Calculated properties

DFT-PBEsol gives ZrFeSb (P63mc) a volume of 17.8 Å³ per atom.
DFT-r2SCAN predicts that tetragonal Sc₃MnNi₂ (P4/mmm, no. 123) has a volume of 16.7 Å³ per atom.
DFT-HSE06 predicts that Ta5Te4 (I4/m) has a volume of 21.3 Å³ per atom.
MACE-MPA-0+D3(BJ) (machine-learned potential) predicts that Sb4SeTe5 (P2/m) has a volume of 30.6 Å³ per atom.